Calculated properties

MgSnSi2O6, sheet, two layers, parallel, Sn over Mg by LDA (remark: doubtful) => E_vac − E_CBM 1.15 eV
InGaSe2, sheet, two layers, parallel, Se over Ga by SCAN (remark: doubtful) => E_vac − E_CBM 4.19 eV
PbZnSe2, nanosheet by LDA (remark: doubtful) => E_vac − E_CBM 2.78 eV
ordered InSe0.5S0.5, nanosheet, two layers, parallel, S over In by rev-vdW-DF2 (remark: doubtful) => E_vac − E_CBM 4.81 eV